Simulation summary

Task: estimate the r2SCAN+U result for TaV2O6 in P1, no. 1.
Answer: elastic shear modulus 76 GPa and Young's modulus 195 GPa

Q: What does r2SCAN give for KCu8As4 in I4/m?
A: The elastic shear modulus is 28 GPa and the Young's modulus is 76 GPa.

Q: What does r2SCAN give for Tl2TiF6 in P-3m1, no. 164?
A: The elastic shear modulus is 11 GPa and the Young's modulus is 31 GPa.

Task: estimate the PBEsol result for PrSbTe in P4/nmm, no. 129.
Answer: elastic shear modulus 33 GPa and Young's modulus 85 GPa

Task: estimate the r2SCAN result for Tb4C2N in C2/m, no. 12.
Answer: elastic shear modulus 69 GPa and Young's modulus 166 GPa

Task: estimate the r2SCAN+rVV10 result for Ag2HgSnTe4 in I-42m, no. 121.
Answer: elastic shear modulus 13 GPa and Young's modulus 34 GPa

Task: estimate the r2SCAN result for ZnTiNb2O8 in C2/c.
Answer: elastic shear modulus 71 GPa and Young's modulus 188 GPa

Q: What does r2SCAN+rVV10 give for MgAlCrS4 in Pnma?
A: The elastic shear modulus is 39 GPa and the Young's modulus is 100 GPa.

Task: estimate the r2SCAN result for La3GaO6 in Cmc2_1, no. 36.
Answer: elastic shear modulus 47 GPa and Young's modulus 125 GPa

Task: estimate the r2SCAN result for Fe4Co5 in I4/mmm, no. 139.
Answer: elastic shear modulus 111 GPa and Young's modulus 281 GPa

Q: What does r2SCAN give for Sc2InS4 in Fd-3m, no. 227?
A: The elastic shear modulus is 21 GPa and the Young's modulus is 57 GPa.

Task: estimate the r2SCAN result for Sr2Rh2Zn in Immm, no. 71.
Answer: elastic shear modulus 26 GPa and Young's modulus 70 GPa